Calculated properties

We ran DFT-PBE on the (0001) surface of Mg3Au (P-3c1) (4.3 Å film) and found that its mean density of states in a window of roughly ±0.2 eV centred on E_F is 0.477 states/eV per atom.

When the PdNiSi₂(100) surface (Pmn2₁) (thickness t = 8.5 Å) is calculated with DFT-PBEsol, the mean density of states in a window of roughly ±0.2 eV centred on E_F is 0.400 states/eV per atom.

We ran DFT-PBE on Fe₂PtCo (Pmmm) and found that its mean density of states in a window of roughly ±0.2 eV centred on E_F is 0.994 states/eV per atom, its avg. Fermi velocity v_F is 3.054 10⁵ m/s, its spin polarization ratio near the Fermi energy is -64.22 % and its maximum local spin moment is 2.751 μB.

When the Nb(111) surface (thickness t = 3.8 Å) is calculated with DFT-PBEsol, the mean density of states in a window of roughly ±0.2 eV centred on E_F is 1.228 states/eV per atom.

When a (111) film of Al3Co (about 11 Å thick) is calculated with DFT (LDA), the mean density of states in a window of roughly ±0.2 eV centred on E_F is 0.464 states/eV per atom.

We ran DFT (LDA) on CoNiB₂ (Amm2) and found that its mean density of states in a window of roughly ±0.2 eV centred on E_F is 0.532 states/eV per atom and its avg. Fermi velocity v_F is 3.188 10⁵ m/s.

We ran DFT-PBE on a thin (10-11)-oriented layer of AlB₂ (roughly 12 Å in thickness, outermost Al sites occupied by Mn) and found that its mean density of states in a window of roughly ±0.2 eV centred on E_F is 0.280 states/eV per atom, its spin polarization ratio near the Fermi energy is -39.72 % and its maximum local spin moment is 3.002 μB.

We ran WC on the TiRh(11-20) surface (P-6m2) (thickness t = 7.1 Å) and found that its mean density of states in a window of roughly ±0.2 eV centred on E_F is 1.502 states/eV per atom.

When YbBiSb (Amm2) is calculated with DFT-r2SCAN (remark: doubtful), the mean density of states in a window of roughly ±0.2 eV centred on E_F is 0.638 states/eV per atom.

We ran DFT-PBE on C54-TiSi₂ and found that its mean density of states in a window of roughly ±0.2 eV centred on E_F is 0.367 states/eV per atom.

When a thin (0001)-oriented layer of In (thickness: approx. 14 Å) is calculated with DFT-r2SCAN, the mean density of states in a window of roughly ±0.2 eV centred on E_F is 0.545 states/eV per atom.

When TiTaWMo (Cmm2) is calculated with DFT (LDA), the mean density of states in a window of roughly ±0.2 eV centred on E_F is 1.024 states/eV per atom and the avg. Fermi velocity v_F is 4.147 10⁵ m/s.

We ran PBE+D3 on a thin (110)-oriented layer of CuAl (roughly 10 Å in thickness, outermost Al sites occupied by Sn) and found that its mean density of states in a window of roughly ±0.2 eV centred on E_F is 0.293 states/eV per atom.

When the HfIn(010) surface (Pnma) (thickness t = 6.1 Å) is calculated with DFT-PBEsol, the mean density of states in a window of roughly ±0.2 eV centred on E_F is 1.103 states/eV per atom.

We ran DFT-PBEsol on the Ti₂CrN₃(10-10) surface (P-3m1) (thickness t = 7.7 Å) and found that its mean density of states in a window of roughly ±0.2 eV centred on E_F is 0.433 states/eV per atom and its spin polarization ratio near the Fermi energy is 11.96 %.

When VAuZn₂ (P4/mmm) is calculated with DFT-PBEsol, the mean density of states in a window of roughly ±0.2 eV centred on E_F is 0.598 states/eV per atom and the avg. Fermi velocity v_F is 4.063 10⁵ m/s.

When the L12 Ni₃Si(111) surface (thickness t = 6.0 Å) is calculated with DFT-PBEsol, the mean density of states in a window of roughly ±0.2 eV centred on E_F is 1.012 states/eV per atom.

We ran DFT-PBEsol on the MgNb₂O₅(001) surface (Cmcm) (thickness t = 14.7 Å) and found that its mean density of states in a window of roughly ±0.2 eV centred on E_F is 0.283 states/eV per atom.

When the α-Pt₂Si(101) surface (thickness t = 9.9 Å) is calculated with revPBE, the mean density of states in a window of roughly ±0.2 eV centred on E_F is 0.350 states/eV per atom.

When TlBi (F-43m) is calculated with DFT (LDA), the mean density of states in a window of roughly ±0.2 eV centred on E_F is 0.282 states/eV per atom and the avg. Fermi velocity v_F is 6.817 10⁵ m/s.

When the (100) surface of Ti2SiGe (C2/m) (8.9 Å film) is calculated with WC, the mean density of states in a window of roughly ±0.2 eV centred on E_F is 0.720 states/eV per atom.

When TiCrC₂ (R-3m) is calculated with DFT-r2SCAN (remark: doubtful), the mean density of states in a window of roughly ±0.2 eV centred on E_F is 0.468 states/eV per atom and the avg. Fermi velocity v_F is 2.992 10⁵ m/s.

When the (001) surface of CoAl6 (C2/m) (12.7 Å film) is calculated with optB88-vdW, the mean density of states in a window of roughly ±0.2 eV centred on E_F is 0.446 states/eV per atom.

We ran DFT (LDA) on the (010) surface of ZrTiSi4 (Amm2) (7.2 Å film) and found that its mean density of states in a window of roughly ±0.2 eV centred on E_F is 0.668 states/eV per atom.